Computed values

compound  space group  case  method  remark  result  experimental value
GaSe  Cm  -  PBE+D3(BJ)  -  highest zone-centre vibration of the computed cell 302.4 cm⁻¹  -
ordered LuAlGe0.5Si0.5  Imm2  -  DFT-PBEsol  -  density of states within about 0.2 eV of the Fermi level 0.193 states/eV per atom  -
Co6TaTi  P4/mmm  -  DFT (LDA)  -  density of states within about 0.4 eV of the Fermi level 1.177 states/eV per atom  -
TiWTaN3  P3  neutral W on the Ta site, periodic cell with 36 atoms  DFT-PBEsol  -  mean outward shift of the defect site's first shell of neighbours -0.032 Å; largest shift of a host atom 0.032 Å  -
ordered Mg0.5Cd0.5S0.5Te0.5(11-20) surface  P3m1  thickness t = 6.5 Å  DFT-PBEsol  -  electron affinity 3.76 eV  -
TaSi  P63/mmc  (0001) surface, 9.8 Å film  DFT-PBEsol  doubtful  density of states within about 0.2 eV of the Fermi level 0.429 states/eV per atom  -
theta-TaN  P-6m2  neutral N vacancy, 36-atom cell, Ta-rich  DFT-PBEsol  -  formation energy 2.49 eV  -
ZnPd2La  P63/mmc  neutral Zn monovacancy, periodic cell with 32 atoms  LAK  -  density of states within about 0.4 eV of the Fermi level 0.435 states/eV per atom  -
NbTiC2(11-20) surface  R-3m  thickness t = 4.6 Å  DFT-PBEsol  -  work function 3.96 eV  -
NiCoSi4  R-3m  Al-for-Si substitution (10-fold site), substituted fraction x = 1/16  DFT-PBEsol  -  density of states within about 0.4 eV of the Fermi level 0.225 states/eV per atom  -
ZrO2  -  (101) film, about 15 Å thick  r2SCAN+D3(BJ)  -  calculated smallest direct gap 4.320 eV  -
CuCdSe2  R3m  -  MACE-MPA-0 (machine-learned potential)  -  shear modulus (Hill average) 10.57 GPa; Young's modulus (Hill average) 29.34 GPa; elastic constant C11 60.87 GPa; elastic constant C12 33.63 GPa; elastic constant C13 32.98 GPa; elastic constant C33 72.47 GPa  -
AgCuIn4  I422  (100) surface, 10.2 Å film  DFT-PBE  -  work function 3.73 eV  -
Rb4F2BrCl  P4/m  -  LDA+SOC  -  calculated band gap 3.21 eV  -
PdTeSe  P213  -  DFT-PBEsol  -  density of states within about 0.4 eV of the Fermi level 0.536 states/eV per atom; energy of mixing from PdSe2 and PdTe2 in the Pa-3 structure -3.846 meV/atom  -
HfTiN2  P4/mmm  neutral Hf-on-Ti antisite, under +2% of biaxial strain in the (001) plane, 32-atom cell  DFT-PBE  -  density of states within about 0.4 eV of the Fermi level 0.386 states/eV per atom  -
face-centered cubic Au  -  -  DFT (r2SCAN)  -  bulk modulus 154 GPa  bulk modulus 171 GPa (isothermal)
ordered Sn0.25Ge0.75Se0.5Te0.5  Cm  -  DFT-PBEsol  -  calculated band gap 0.32 eV  -
Ta  Im-3m  (110) surface, 18.6 Å film  DFT (LDA)  -  density of states within about 0.2 eV of the Fermi level 1.298 states/eV per atom  -
ordered Ga0.5In0.5As0.5Sb0.5  R3m  -  DFT-PBE  -  lattice constant a 4.386 Å; lattice constant c 21.68 Å; density 5.260 g/cm³; mean distance to the nearest neighbour 2.655 Å; shortest distance between two atoms 2.630 Å  -
ZnCuO2  P3m1  -  MACE-MPA-0 (machine-learned potential)  -  formation energy -1.03 eV/atom  -
NbTiGe2  Cmmm  -  PET-OMAD-S (machine-learned potential)  -  shear modulus (Hill average) 43.24 GPa; Young's modulus (Hill average) 117.3 GPa  -
GaLuO3  C2/m  -  DFT-PBEsol  -  lattice constant a 13.12 Å; lattice constant b 3.288 Å; lattice constant c 6.082 Å; density 7.549 g/cm³; mean distance to the nearest neighbour 1.909 Å; β of the conventional cell 101.1 °  GaLuO3 (phase not stated): density 8.8 g/cm³
NbYBa2O6  -  (110) film, ca. 9 Å thick, outermost oxygen exchanged for selenium  hybrid DFT (HSE06)  -  calculated band gap 0.00 eV  -